Task: estimate the r²SCAN-L result for ordered ScTe0.5Se0.5 in P4/mmm.
Answer: ΔH_f -1.38 eV atom⁻¹

Q: What does LDA give for C6Cl2N2S4 in P21/c (+2.4% biaxial strain in the (001) plane)?
A: The calculated band gap is 0.96 eV.

Task: estimate the r2SCAN result for YNi2Zn in Pmma.
Answer: a 4.918 Å, lattice parameter b 3.932 Å, cell length c 6.579 Å, ρ 7.092 g/cm3 and mean distance to the closest neighbouring atom 2.509 Å

Q: What does HISS+SOC give for ZrPdGa in P63/mmc?
A: The DOS within ~0.2 eV of E_F is 0.437 states/eV per atom.